| Compound | Symmetry | Case | Theory | Remark | Result |
|---|---|---|---|---|---|
| reaction SiH3Cl* → SiH3* + Cl* on Si-terminated IrSi(011) (axes b < a < c) precovered with 2.5 CH2CHCH2 per nm² | - | 1.57 nm² cell | harmonic transition-state theory on r²SCAN+rVV10//rev-vdW-DF2 | the same calculation in rev-vdW-DF2 missed its lab check on clean surfaces' barriers; the saddle has no imaginary mode on a rigid slab; the layer rearranges into a higher form than its reference, and a lower one may exist; the saddle is mainly another motion than the bond's breaking; further bonds break past the saddle | base-10 logarithm of the forward reaction rate constant in s⁻¹ at 200 °C 4.7; base-10 logarithm of the forward reaction rate constant in s⁻¹ at 300 °C 5.9; base-10 logarithm of the forward reaction rate constant in s⁻¹ at 400 °C 6.7; log10(k$_{rev}$/s⁻¹) at 300 °C, per site at unit coverages -6.9; log10 of the unblocked reaction probability per gas-surface encounter at 300 °C (no blocking by the layer) -6.8 |
| CH$_{3}$CHCH$_{2}$ adsorbed on Si-terminated PtSi(011) (axes b < a < c) precovered with 15.8 Si per nm² | - | 1.58 nm² cell | r²SCAN+rVV10//rev-vdW-DF2 | the same calculation in rev-vdW-DF2 missed its lab check on clean surfaces; the surface itself rearranges; the search may have missed a lower arrangement of the layer | energy of adsorption (negative = exothermic) -2.03 eV; ΔE$_{ads}$ relative to the clean surface (positive = weaker adsorption) 0.03 eV |
| CdF$_{2}$(111) surface | - | ligand transfer F* + SiHCl(CH3)2 → Cl* + SiHF(CH3)2, which hands Cl to a top Cd atom (originally bonded to 7 F), 1.50 nm² cell | ωB97M-V//r²SCAN+rVV10 | r2SCAN+rVV10 missed its lab check on barriers | intrinsic barrier from the adsorbed state 0.27 eV; ΔE$_{TS}$ (relative to the separated reactants) -0.24 eV; barrier for the reverse step, starting from the adsorbed products 1.34 eV |
| Cd–S bond oxidation in Cd(OH)(H$_{2}$O)$_{2}$-SH (CdS cluster model) by aqueous Br$_{2}$ | - | 3 further explicit waters, etchant at 1 mol/L, multistep oxidation | LC-ωPBE-D3(BJ)/SMD//B3LYP-D4 | this method missed its lab check; the change with temperature is unreliable; the metal has fewer neighbors than in many solids, so may react far more easily than its film; the metal may hold too few waters; ωB97M-V's barriers on metals are below measured ones | common logarithm of the transition-state theory (TST) rate per bond per second in 1 molar etchant at 80 °C 6.7 |
| hexagonal boron nitride | - | complex of a N-site vacancy and B-site Be ($\mathrm{V_{N}}$–$\mathrm{Be_{B}}$), at the measured lattice, charge 0, atom: N with 2 B at 1.40 to 1.42 Å and 1 Be at 1.56 Å, 1.6 Å from the defect | r²SCAN ΔSCF | such values missed their lab check | N 1s core-electron binding energy shift (ΔCEBE) relative to the pristine lattice -1.38 eV; initial-state component of the nitrogen 1s XPS chemical shift, referenced to the defect-free host -1.31 eV; screening contribution to the N 1s binding-energy shift with respect to the pristine crystal -0.07 eV |
| am-Al$_{2}$O$_{3}$ with a surface OH concentration of 7.2 per nm² | - | C atom (bonded to 3 H and C; one of 2 alike) of intact adsorbed Hf(MeCp)2Me(OMe), coverage 0.45 per nm² | r²SCAN ΔSCF on r²SCAN+rVV10 geometries | not checked against measurements; one small patch, and a learned potential made the glass; the surface is metastable, as it has a lower form; a bond of the surface opens | core-level C 1s binding-energy shift (relative to C bonded to 3 H and C in gaseous Hf(MeCp)2Me(OMe)) -0.48 eV; initial-state part of the C 1s shift (relative to C bonded to 3 H and C in gaseous Hf(MeCp)2Me(OMe)) 0.19 eV; final-state (screening) part of the C 1s shift (relative to C bonded to 3 H and C in gaseous Hf(MeCp)2Me(OMe)) -0.67 eV |
| amorphous Ga-Zn oxide (Ga:Zn = 1:2) | - | Ga atom (neighbours O at 1.83, 1.84 and 1.87 Å; H at 1.62 Å; nearest metal Zn at 2.78 Å; 1.62 Å from the defect) at an O vacancy with one H 2.1 Å away (charge +1; as H on metal; the missing O was bonded to 3 Ga; the metals nearest to the vacant site are Ga at 1.9 Å, Ga at 2.2 Å, Ga at 2.4 Å, Zn at 2.6 Å and Zn at 2.7 Å) | r²SCAN | such values missed their lab check; a learned potential made the glass; the sign means little, as η is near 1 | ⁷¹Ga C_Q 9.8 MHz; η (EFG) 0.86 |
| second intermediate in the aqueous cleavage of the Si-H bond of Si(SiH3)3-H (a cluster model of silicon) by OH⁻ | - | 2 further explicit waters, etchant at 1 mol/L, associative path; at this point: with the bond broken and a new group on the center | ωB97M-V/SMD//B3LYP-D4 | - | intrinsic atomic orbital (IAO) charge on the Si center 0.53 e; IAO partial charge of the leaving hydrogen atom -0.50 e; WBI(Si–O, new bond) 0.79 |
| the aqueous equilibrium [Rh(H2O)6]³⁺ + C2H8N2 ⇌ [Rh(C2H8N2)(H2O)4]³⁺ + 2 H2O | - | ligand, in any protonation state: ethylenediamine | ωB97M-V/SMD//B3LYP-D4 with 12 explicit outer waters plus a DLPNO-CCSD(T) correction found without them | the same calculation in ωB97M-V/SMD missed its lab check; the method's mean absolute error on like measurements is 2.3 log units; a structure keeps a stray imaginary mode | lg K for complex formation at 25 °C 29.9 |
| diamond-cubic Ge | Fd-3m | S on Ge's site, at the measured lattice, charge +1, Td symmetry | r²SCAN | the cell may be too small | mean S–Ge distance over 4 neighbors of the defect S atom in a 64-site cell with one k-point 2.519 Å; net integrated spin magnetization 1 μB |
| V_O near the interfaces of SiO$_{2}$ on polar-terminated Al$_{0.25}$Ga$_{0.75}$N | - | 1.4 Å into the amorphous SiO2 from interface 1, the metal face, (0001), of Al0.25Ga0.75N against SiO2, at a site bonded to 1 Ga + 2 Si | HSE06 | one site in one model | net spin polarization N↑ − N↓ in charge state 0 0.00 μB; shortest interatomic distance across the vacant site, Si-Ga, for charge state q = 0 4.03 Å |
| reaction Co(Me-amd)* → Co* + Me-amd* on Co(0001) | - | Me-amd: N,N'-dimethylacetamidinate | harmonic transition-state theory on r²SCAN+rVV10//rev-vdW-DF2 | the same calculation in rev-vdW-DF2 missed its lab check on barriers; the saddle has no imaginary mode on a rigid slab | base-10 logarithm of the forward reaction rate constant in s⁻¹ at 200 °C 9.8; base-10 logarithm of the forward reaction rate constant in s⁻¹ at 300 °C 10.4; base-10 logarithm of the forward reaction rate constant in s⁻¹ at 400 °C 10.8; log10(k$_{rev}$/s⁻¹) at 300 °C, per site at unit coverages 9.3 |
| TaF4 adsorbed on Si-terminated TaSi2(10-12) precovered with 15.7 Si per nm² | - | 1.53 nm² cell | RPBE//rev-vdW-DF2 | the same calculation in rev-vdW-DF2 missed its lab check on clean surfaces; the surface itself rearranges; the layer rearranges into a lower form than its reference; the layer is metastable; the clean surface was searched harder than the layer | ΔE$_{ads}$ relative to the clean surface (positive = weaker adsorption) 0.31 eV |
| polar Pca2₁ HfO$_{2}$ containing Mg on 6.25% of cation sites together with compensating O-site vacancies on 3.12% of O sites | - | (111) film at +2% biaxial strain, one quasi-random Hf30Mg2O62 cell, uniform polarization reversal with oxygen crossing the cation planes, through Pbcm | HSE06 on r²SCAN+rVV10 geometries | not checked against measurements | polarization switching barrier 204.3 meV per formula unit |
| hexagonal lanthanum(III) oxide | - | complex of O-site N and La-site Ge ($\mathrm{N_{O}}$–$\mathrm{Ge_{La}}$), charge +3, spin 1/2, on the O site with 4 La at a mean 2.39 Å, about C1 symmetry, nucleus: O with 5 La at 2.42 to 2.99 Å, 3.08 Å from the atom with the most spin | HSE06 | - | l = 1 component of the spin population in the atom's PAW sphere 0.023 electrons |
| the reaction CH3CH2CH2N(CH3)CH3* → CH3CHCH2N(CH3)CH3* + H* on Al-terminated Ni2Al3(10-11) | - | - | optB88-vdW//rev-vdW-DF2 | not checked against measurements | reaction energy with each species adsorbed separately -0.73 eV |
| amorphous In-Zn oxide (In:Zn = 1:2) | - | hydroxyl's H at an O vacancy holding two H (charge +2) | HSE06 on r²SCAN geometries | such values missed their lab check, which had only other elements; a learned potential made the glass | absolute ²H quadrupole coupling constant C_Q, averaged over 7 sites 0.242 MHz; min. absolute ²H QCC (C_Q, 7 sites) 0.187 MHz; max abs(C_Q) for ²H over 7 sites 0.298 MHz; standard deviation (1σ) of the magnitude of the ²H quadrupolar coupling constant C_Q over 7 sites 0.044 MHz |
| isolated slab with 6 metal-atom layers built from bulk antipolar Pbca Hf$_{0.5}$Zr$_{0.5}$O$_{2}$ in the (001) orientation | - | indexed on a 10.0 × 5.2 × 5.1 Å cell, Hf and Zr in alternate planes, with 2 × (O replaced by 2 F) on each face per 53 Å² cell | one-shot HSE06 on r²SCAN+rVV10 orbitals and geometries | not checked against measurements; the bare film is only metastable | total-energy change per oxygen atom of the bare film replaced by 2 F, with uptake of HF and release of H$_{2}$O (exothermic if negative) -2.989 eV; IP − IP_bare (each from the bulk valence band edge and averaged over both faces) 1.15 eV |
| WOF₄(g) + (CH₃)₂NNH₂(g) → WO(CH₃N(CH₃)NH)F₃(g) + HF(g) | - | - | CCSD(T)//ωB97X-D3(BJ) | the same calculation in ωB97M-V missed its lab check on activation energies; the saddle lies below the separated products; its basis overbinds saddles with such heavy atoms, so the barrier is probably too low | singlet TS enthalpy relative to isolated reactants (T = 298 K) -28.4 kJ mol⁻¹ |
| amorphous Si$_{30}$B$_{8}$O$_{72}$ (borosilicate glass, 4 B : 15 Si) | - | reaction Si-O + NH3 → Si-NH2 + H-O of one molecule with one Si-O bond, at one 1.61 Å bond picked as typical, with the attacked Si bonded to 4 O, and the leaving O to 2 Si at an angle of 153° to the bond | r²SCAN+rVV10 | barely checked against measurements; the glass is a bond-switching model; probably about 0.2 eV too low, to judge by coupled cluster on molecules | energy of the transition state with respect to the separated reactants (free molecule and glass) 1.62 eV |
| a single Co adatom on Mo(110) under 3% of biaxial compression | - | - | RPBE | not checked against measurements; functionals disagree on its spin | adatom migration barrier for hopping in the most favourable direction 0.453 eV |
| monoclinic zirconium oxide | - | complex of a H interstitial and Zr-site Mg ($\mathrm{H_{i}}$–$\mathrm{Mg_{Zr}}$), charge 0, spin 1/2, about C1 symmetry, nucleus: O with 3 Zr at 2.08 to 2.17 Å and 1 O at 2.35 Å, 2.35 Å from the atom with the most spin | DD-PBE0 on HSE06 geometries | this charge is never the stable one | ¹⁷O A$_{iso}$ -38.0 MHz; ¹⁷O anisotropic HFCC A$_{aniso}$ (A∥ = A$_{iso}$ + 2A_aniso) -38.2 MHz; quadrupolar coupling constant χ of oxygen-17 -3.42 MHz; spin-up minus spin-down electron count in the atom's Voronoi cell 0.233 electrons |
| Sc-doped wurtzite Zn$_{0.67}$Mg$_{0.33}$O with Sc on 8.33% of cation sites and charge-compensating vacancies on 4.17% of cation sites | - | stress-free, one quasi-random Zn26Mg16Sc4O48 cell | HSE06 on r²SCAN+rVV10 geometries | this method missed its lab check | calculated bandgap (counting any defect levels) 3.33 eV |
| magnesia | - | complex of Mg-site Na and O-site N ($\mathrm{Na_{Mg}}$–$\mathrm{N_{O}}$), in its lowest form at each charge | HSE06 | the supercell may bias an open shell's anisotropy; not checked against measurements | algebraically smallest eigenvalue of P$_{ij}$, the elastic dipole tensor, in the -1 charge state with E$_{F}$ at the valence-band edge (positive if the crystal expands) 8.7 eV; median eigenvalue of P$_{ij}$ for q = -1 and E$_{F}$ = E$_{v}$ (positive = lattice expansion) 9.1 eV; maximum eigenvalue of the elastic dipole tensor P$_{ij}$ for q = -1 and E$_{F}$ = E$_{VBM}$ (positive = expansive) 9.1 eV |
| 4H-silicon carbide | - | complex of a Si-site vacancy and C-site Cl ($\mathrm{V_{Si}}$–$\mathrm{Cl_{C}}$), on the hexagonal site of C and the quasi-cubic site of Si, net spin 1 μB at charge 0 and 0 μB at charge -1 | DD-r²SCAN | such values missed their lab check | vertical photoluminescence energy for electron capture at charge 0 0.98 eV; Franck-Condon photoionization energy for electron release from charge -1 1.79 eV; E$_{em}$ for hole capture at q = -1 (vertical, if radiative) 1.71 eV; vertical photoionization energy for hole emission from charge state 0 2.52 eV |
| Ti2AlC | P63/mmc | interstitial Rh | RPBE on r²SCAN geometries | not checked against measurements | heat of solution of Rh from bulk rhodium -0.15 eV |
| gallium(III) phosphide | - | complex of a P-site vacancy and Ga-site Zn ($\mathrm{V_{P}}$–$\mathrm{Zn_{Ga}}$), charge +1, spin 1/2, about C3v symmetry, nucleus: Ga with 4 P at 2.36 to 2.39 Å, 3.7 Å from the atom with the most spin, mean of 3 alike | DD-PBE0 on HSE06 geometries | this charge is never the stable one | spin-up minus spin-down electron count in the atom's Voronoi cell 0.008 electrons |
| gaseous Mn(OH)(acac)⁺ | - | quintet, cation of: (acetylacetonato)(hydroxo)manganese | ωB97X-D3(BJ) | - | min. Mn-O distance (centre to ligand) 1.724 Å; largest Mn–O separation between centre and ligand 1.832 Å; minimum bond angle θ(O–Mn–O) 95 degrees; ∠(O–Mn–O)_max 149 degrees |
| amorphous SiOₓ with x = 1.75 (modelled as Si40O70) | - | reaction Si-Si + H2 → Si-H + H-Si of one molecule with one Si-Si bond, at one 2.33 Å bond picked for a low transition state and as typical, with the attacked Si bonded to 3 O and 1 Si, and the leaving Si to 2 O and 2 Si at angles of 103°, 113° and 114° to the bond | r²SCAN+rVV10 | the glass is a bond-switching model; other bonds change too | transition-state ΔZPE with respect to the free molecule and the bare glass 0.13 eV |
| hydroxylated monoclinic HfO2(001), with 7.6 bridging OH per nm² | - | band of the bend of OH bonded to two Hf (the 3rd highest in wavenumber of 5 such; one mode per cell) at the reacting site after the step O-H* + (O)2HfCl2* → (O)3HfCl* + HCl (earlier: HfCl4 binds at O-H and loses Cl as HCl, then the grafted group loses Cl as HCl to another O-H; one surface proton had also moved), 1.1 nm² cell | rev-vdW-DF2 | such values missed their lab check in r2SCAN+rVV10; the product may have lower forms | harm. freq. 943 cm⁻¹ |
| clean AlN(11-20) surface | - | reaction Mg(C5H5)2(g) → MgC5H5* + C5H5* (dissociative adsorption; MgC5H5 goes to the N atom and C5H5 to the Al atom) at two top atoms that face each other across a trough (bare Al and bare N), 1.07 nm² cell | r²SCAN+rVV10 | crowded by its periodic images | zero-point energy correction to the adsorption energy before reaction 0.01 eV |
| gas-phase Al(C$_{2}$H$_{5}$)Cl$_{2}$···Zn(C$_{2}$H$_{5}$)$_{2}$ adduct formed prior to ligand exchange to Al(C$_{2}$H$_{5}$)$_{2}$Cl and Zn(C$_{2}$H$_{5}$)Cl | - | singlet | ωB97X-D3(BJ) | - | entropy change from the isolated reactants at 298 K and 1 bar -182.8 J/(mol K); Al–C bond length (additional bond between the reactants) 2.55 Å; Al–C Mayer BO (additional inter-reactant bond) 0.22; Al–H bond length (additional bond between the reactants) 2.03 Å; Al–H Mayer BO (additional inter-reactant bond) 0.13; sum of Hirshfeld charges on the atoms of the first reactant -0.08 e |